compound	symmetry	case	method	remark	result
PbS2	I4/mcm, #140	Li_i center	a hydrogen-like model (on r2SCAN's band mass)	a hydrogen-like estimate	donor ionisation energy (E_C − E_D) 0.00 eV; trap depth of the deepest defect level, relative to the nearest band edge 0.00 eV
ordered CdSn0.5Si0.5P2	I-4, #82	Sb_Sn center	r2SCAN, against HSE06's band edges	-	donor ionisation energy (E_C − E_D) 0.56 eV; E_A − E_V 1.78 eV; trap depth of the deepest defect level, relative to the nearest band edge 0.56 eV; defect luminescence band maximum 1.17 eV; classical energy barrier to non-radiative capture at the defect 1.49 eV
beta-SiB3	-	Al_i center	a hydrogen-like model (on r2SCAN's band mass)	a hydrogen-like estimate	donor ionisation energy (E_C − E_D) 0.05 eV
CsBiHgSe3	Cmcm, #63	C_i center	r2SCAN+rVV10, against HSE06's band edges	-	donor ionisation energy (E_C − E_D) 0.74 eV; E_A − E_V 1.12 eV; trap depth of the deepest defect level, relative to the nearest band edge 0.74 eV
MgBeSi2P4	I-4	Sb on Si's site	r2SCAN, against HSE06's band edges	-	donor ionisation energy (E_C − E_D) 0.31 eV; trap depth of the deepest defect level, relative to the nearest band edge 0.31 eV; defect luminescence band maximum 1.41 eV; classical energy barrier to non-radiative capture at the defect 1.98 eV
AlSiCN	P3m1	interstitial Mn	r2SCAN, against HSE06's band edges	-	donor ionisation energy (E_C − E_D) 1.34 eV; E_A − E_V 3.32 eV; trap depth of the deepest defect level, relative to the nearest band edge 1.73 eV
8-MnP4	-	Cr_Mn center	r2SCAN, against HSE06's band edges	-	donor ionisation energy (E_C − E_D) 0.68 eV; trap depth of the deepest defect level, relative to the nearest band edge 0.68 eV; E_A − E_V 1.05 eV; classical energy barrier to non-radiative capture at the defect 3.24 eV; photon energy at the acceptor emission maximum 0.98 eV
In4Sn3O12	P-1, #2	Al_Sn center	r2SCAN, against HSE06's band edges	-	donor ionisation energy (E_C − E_D) 1.31 eV; E_A − E_V 1.45 eV; trap depth of the deepest defect level, relative to the nearest band edge 1.31 eV
chalcopyrite-type ZnGeP2	-	Mn_Ge center	r2SCAN, against HSE06's band edges	-	donor ionisation energy (E_C − E_D) 1.69 eV; E_A − E_V 0.67 eV; trap depth of the deepest defect level, relative to the nearest band edge 0.73 eV; defect luminescence band maximum 1.07 eV; classical energy barrier to non-radiative capture at the defect 3.22 eV
Mg2ZrO4	C2/m, #12	P_i center	r2SCAN, against HSE06's band edges	-	donor ionisation energy (E_C − E_D) 1.86 eV; E_A − E_V 3.70 eV; trap depth of the deepest defect level, relative to the nearest band edge 2.61 eV
GaGe2Sb	I-42d	interstitial Al	a hydrogen-like model (on r2SCAN+rVV10's band mass)	a hydrogen-like estimate	donor ionisation energy (E_C − E_D) 0.00 eV; trap depth of the deepest defect level, relative to the nearest band edge 0.00 eV
α-SrSiO3	-	Cu_i center	r2SCAN, against HSE06's band edges	-	donor ionisation energy (E_C − E_D) 1.54 eV; trap depth of the deepest defect level, relative to the nearest band edge 1.54 eV; E_A − E_V 4.88 eV
AsS	Pbcn, #60	Cl_i center	r2SCAN+rVV10, against HSE06's band edges	-	donor ionisation energy (E_C − E_D) 0.54 eV; E_A − E_V 0.67 eV; trap depth of the deepest defect level, relative to the nearest band edge 0.54 eV
Sr7W4O19	C2/m, #12	Ta_W center	r2SCAN, against HSE06's band edges	-	donor ionisation energy (E_C − E_D) 2.99 eV; E_A − E_V 1.21 eV; trap depth of the deepest defect level, relative to the nearest band edge 1.21 eV
Sr2Ti3O8	C2/m	Ni on Ti's site	r2SCAN, against HSE06's band edges	-	donor ionisation energy (E_C − E_D) 3.62 eV; E_A − E_V 2.46 eV; trap depth of the deepest defect level, relative to the nearest band edge 2.04 eV
BiSbTe3	P2/m, #10	Cu_i center	a hydrogen-like model (on r2SCAN+rVV10's band mass)	a hydrogen-like estimate	donor ionisation energy (E_C − E_D) 0.00 eV; trap depth of the deepest defect level, relative to the nearest band edge 0.00 eV